r2SCAN run on amorphous InGaZnO4, 96 O atoms, defect-free, quenched sample 6 (remark: such values missed their lab check; a learned potential made the glass) finished: mean size of the quadrupole coupling C_Q of ¹⁷O (over all) = 3.27 MHz, mean size of the quadrupole coupling C_Q of ¹⁷O (over the 34 bonded to 3 metals) = 4.63 MHz, mean size of the quadrupole coupling C_Q of ¹⁷O (over the 59 bonded to 4 metals) = 2.57 MHz, mean size of the quadrupole coupling C_Q of ¹⁷O (over the 3 bonded to 5 metals) = 1.75 MHz